Computed values

Task: estimate the DFT-PBEsol result for Y₆Zn₅Al (Cmmm, #65).
Answer: incompressibility 67 GPa

Q: What does optB88-vdW give for TaWN (10-10) (P31m, #157) (thickness t = 9.0 Å)?
A: The density of states N(E) averaged over approximately EF ± 0.2 eV is 0.607 states/eV per atom.

Task: estimate the DFT-r2SCAN result for Hf8Ni6CuAu (Cm).
Answer: volume 17 Å3/atom

Task: estimate the DFT-HSE06 result for CaPd2NiGa4 (R-3m).
Answer: computed band-gap energy 0.0 eV

Q: What does DD-r²SCANH give for a Sb-for-Se substitution (SbSe) in ordered Mg₀.₂₅Cd₀.₇₅S₀.₅Se₀.₅ (Amm2, #38) (1 of 8 replaced) (remark: doubtful)?
A: The computed widest band gap in the vicinity of the Fermi level is 1.243 eV, the total spin moment ms of the cell is 0.000 μ_B and the maximum local spin moment is 0.000 μ_B.

Q: What does HSEsol give for the (100) surface of InMnF3 (Ama2) (4.1 Å film) (remark: not the ground state)?
A: The electron affinity χ is 2.4 eV.

Task: estimate the HSE12s result for the (100) surface of InPO4 (I-4) (5.2 Å film).
Answer: electron affinity χ 4.6 eV

Task: estimate the DFT-r2SCAN result for UAuSn (11-20) (P6₃/mmc, #194) (thickness t = 7.5 Å).
Answer: density of states N(E) averaged over approximately EF ± 0.2 eV 0.788 states/eV per atom, spin polarization around the Fermi energy 42.89 % and maximum local spin moment 2.719 μ_B

Q: What does DFT-PBEsol give for a neutral Ge monovacancy (VGe) in ordered Sn₀.₂₅Ge₀.₅Si₀.₂₅O₂ (P2/m, #10) (calculated in a cell of 48 atoms) (remark: doubtful: the moment doesn't fit the electron count, so bands are partly filled on this k-mesh)?
A: The total spin moment ms of the cell is 3.782 μ_B and the maximum local spin moment is 0.448 μ_B.

Q: What does DFT-r2SCAN give for Ag₂CuSnSe₄ (100) (I-4, #82) (thickness t = 11.7 Å)?
A: The specific surface energy is 0.5 J m⁻².

Q: What does DFT-r2SCAN give for a Bi-for-Sb substitution (BiSb) (site 1 of 2) in Sr₈Sb₅Te (I-4, #82) (1 of 10 replaced)?
A: The substitution energy is 0.3 eV.

Task: estimate the DFT-PBEsol result for a neutral C interstitial (Cᵢ) in Sr₂AgGe₂ (C2/m, #12) (calculated in a cell of 30 atoms).
Answer: largest atomic shift in the host crystal 0.538 angstrom